Calculated properties

Task: estimate the DFT-LDA result for a Nb dopant on a Hf site in Zn<sub>2</sub>HfO<sub>4</sub> (zinc hafnium oxide) in Pbam (sublattice concentration 1/4).
Answer: net magnetic moment of the simulation cell (spin only) 0.938 Bohr magnetons and largest local spin magnetic moment μ<sub>spin</sub> 0.707 Bohr magnetons

Q: What does r2SCAN+D3(BJ)-ATM give for the Ca-Ag-Al compound Ca<sub>2</sub>Ag<sub>4</sub>Al<sub>5</sub> in Fmmm?
A: The DOS near E<sub>F</sub> (about ±0.4 eV) is 0.291 states/eV per atom.

Task: estimate the r2SCAN meta-GGA result for a neutral missing Sr atom (site 2 of 2) in Sr<sub>3</sub>Cu<sub>4</sub>As<sub>4</sub> (strontium copper arsenide) in P-3m1 (pure-element reservoirs, 33-atom supercell).
Answer: defect formation enthalpy ΔH<sub>f</sub> 3.98 eV

Q: What does DFT-LDA give for the (110) surface of Sr-Ca-Pd-Ga compound SrCaPdGa in Amm2 (slab thickness = 10.7 Å)?
A: The calculated energy band gap is 0.00 eV.

Q: What does HSE12 give for the Mn-Ga compound Mn<sub>5</sub>Ga<sub>6</sub> in Immm?
A: The calculated energy band gap is 0.00 eV.

Q: What does vdW-DF-cx give for FeRh4ZnSnPb in I-4m2 (remark: doubtful: it includes the strain energy of another functional's geometry)?
A: The formation energy per atom is -0.17 eV/atom.

Task: estimate the MS-PBEl result for Pb<sub>2</sub>CdSSe<sub>2</sub> in C2.
Answer: calculated energy band gap 0.51 eV

Task: estimate the r2SCAN+SOC result for BaPdCu<sub>5</sub>P<sub>2</sub> (barium palladium copper phosphide) in P4/mmm.
Answer: DOS near E<sub>F</sub> (about ±0.4 eV) 0.329 states/eV per atom